Computed values

Within optB88-vdW on rev-vdW-DF2 geometries, an ordered monolayer of the carboxylic acid C13H23F3O2 (R-COOH → RCOO* + H*, R = 12,12,12-trifluorododecyl, H* on a surface anion) on adsorbate-free anatase TiO2(101) (remark: not checked against measurements; a small difference, which magnifies errors; at one density or more, protons moved, so the layer isn't quite the equation's product) is found to have an incremental reaction energy per added molecule (3.45 → 3.88 nm⁻², negative if exothermic) of -2.8 eV.